First-principles data

PBEsol+DMFT predicts that HfPtNi4 intermetallic [F-43m] has a largest long-lived d-shell local moment in the paramagnetic state of 0.142 μ_B and an instantaneous d-shell moment (maximum over sites) of 1.026 μ_B. PBEsol+DMFT predicts that Cs2RbFeF6 [Fm-3m] has a largest long-lived d-shell local moment in the paramagnetic state of 4.807 μ_B and an instantaneous d-shell moment (maximum over sites) of 4.825 μ_B. PBEsol+DMFT gives the (101) surface of Ni8P [I4/mmm] (9.4 Å film) a largest long-lived d-shell local moment in the paramagnetic state of 0.395 μ_B, an instantaneous d-shell moment (maximum over sites) of 1.029 μ_B and a quasiparticle mass renormalisation of 2.114. PBEsol+DMFT predicts that Hf2Fe3Sn intermetallic [P6_3/mmc] has a largest long-lived d-shell local moment in the paramagnetic state of 1.218 μ_B and an instantaneous d-shell moment (maximum over sites) of 2.099 μ_B.